alpha-dimagnesium tricarbide, biaxially strained by -2.4% in the (001) plane / r2SCAN+rVV10 / volume per atom: 12.1 A^3/atom